When Zn on Si's site near the interface of pseudomorphic Si0.75Ge0.25 on Si(001) (site with 4 bonded Si neighbours, 2.0 Å into Si from interface 1) is calculated with DFT-HSE06 (remark: one site in one model; one charge is only metastable; a charge may be bound only by the small cell; this method missed its lab check), the vertical level above valence band of Si0.75Ge0.25 (charge +1 to 0) is -0.14 eV, the relaxation energy after the vertical transition (charge +1 to 0) is 0.07 eV and the mass-weighted displacement ΔQ between the charge states (+1/0) is 2.0 amu^½ Å.